Simulation summary

Substitutional Ni on the Mn site in BiMnAsO₅ (P-1) (1-in-4 replacement) was studied in PBEsol, where its total spin magnetic moment of the cell equals 3 Bohr magnetons and its maximum site-projected spin moment equals 4.150 Bohr magnetons.
An atomically thin sheet of Al₂Se₅ (C2/m) (1 layer thick) was studied in TASK, where its conduction-band effective mass equals 0.34 m_0.
Substitutional Sb on the Si site in Ta₄SiSe₈ (F-43m) (1-in-4 replacement) was studied in PBEsol, where its substitution energy equals 0.20 eV.
Within MS-B86bl, the (100) surface of SrAg3Ga (I4mm) (7.0 Å film) (remark: doubtful: it includes the strain energy of another functional's geometry) is found to have a surface energy γ of 0.72 J/m2.
Within vdW-DF-C09, a neutral Mg vacancy (next to 5 Al, 8 Mg and 1 Sr) in SrMg7Al5 (Cm) (26-atom cell, from the pure elements) (remark: doubtful: it includes the strain energy of another functional's geometry) is found to have an energy of formation of 1.04 eV.
SnGeHf₂Br₁₂ (C2/m) was studied in rev-vdW-DF2, where its ΔEf equals -1.37 eV per atom.
Cu₂HfSc₃(110) (P4/mmm) (4.5 Å slab) was studied in HSE06, where its density of states N(E) averaged over approximately EF ± 0.2 eV equals 0.829 states/eV per atom.
A neutral Ar interstitial in Sr2HgGe (Fm-3m) (32-atom cell, from the pure elements) was studied in r2SCAN+D3(BJ)-ATM (remark: doubtful), where its energy of formation equals 3.94 eV.
Within PBEsol, neutral Mg on the Zn site (site 1 of 2) in Zn₆CdMgO₈ (P3m1) (32-atom supercell) is found to have a theoretical largest Eg near the Fermi energy of 0.829 eV and a theoretical occupied-unoccupied gap of 0.829 eV.
Within r2SCAN+SOC, a neutral Ir vacancy in La4IrPdTe2 (P2/m) (32-atom cell, from the pure elements) (remark: doubtful: it includes the strain energy of another functional's geometry) is found to have an energy of formation of 1.87 eV.
Substitutional Co on the Pd site in Heusler SnPd₂Ti (1-in-16 replacement) was studied in r2SCAN+rVV10, where its density of states N(E) averaged over approximately EF ± 0.4 eV equals 0.555 states/eV per atom.
A neutral As-on-Sb antisite (site 5 of 6) in Ga2Al2AsSb3 (Cm) (48-atom cell, from the pure elements) was studied in HSE06 (remark: doubtful: it includes the strain energy of another functional's geometry), where its energy of formation equals -0.39 eV.